Calculations on AlInSb2 (P3m1) (+3.6% shear deformation between [11-20] and [0001]) with DFT (PBEsol) yield a lowest optical phonon at the zone centre (negative if imaginary) of 34.97 cm⁻¹.